Simulation summary

crystal, system, functional, remark, result
amorphous In-Ga-Zn oxide (In:Ga:Zn = 1:1:4), "O atom (bonded to 1 In and 3 Zn; 2.73 Å from the defect) at interstitial H (charge -1; as H on metal; nearest metals Ga at 1.6 Å, In at 2.2 Å, Zn at 2.5 Å, In at 3.4 Å and Ga at 3.5 Å)", LAK on r²SCAN geometries, such values missed their lab check; a learned potential made the glass; usually not the lowest form at this charge; includes a lasting rearrangement of the glass, quadrupole coupling C_Q of ¹⁷O -2.09 MHz
a-InGaZnO4 obtained at a quenching rate of 270 K ps⁻¹, "O atom (bonded to 1 In, 1 Ga and 2 Zn at 1.93 to 2.19 Å), no defects, quench #6", LAK on r²SCAN geometries, such values missed their lab check; a learned potential made the glass, quadrupole coupling C_Q of ¹⁷O -2.74 MHz
amorphous In-Ga-Zn-O (In:Ga:Zn = 2:1:1), "O atom (bonded to 2 In and 1 Ga at 1.80 to 2.15 Å) (the lower in coupling of 2 such), no defects, quench #3", r2SCAN meta-GGA, such values missed their lab check; a learned potential made the glass, quadrupole coupling C_Q of ¹⁷O 5.25 MHz; field-gradient asymmetry η 0.56
amorphous In-Ga-Zn-O (In:Ga:Zn = 3:1:2), "O atom (bonded to 3 In and 1 Zn; 3.01 Å from the defect) at an O vacancy holding two H (charge +2; as one H on metal and a hydroxyl; the missing O was bonded to 2 In and 1 Ga; nearest metals In at 2.1 Å, In at 2.4 Å, Ga at 2.4 Å, Ga at 3.2 Å and Zn at 3.5 Å)", LAK on r²SCAN geometries, such values missed their lab check; a learned potential made the glass, quadrupole coupling C_Q of ¹⁷O -2.41 MHz